Calculated properties

half-Heusler TaIrSn / r2SCAN / enthalpy of formation: -0.62 eV per atom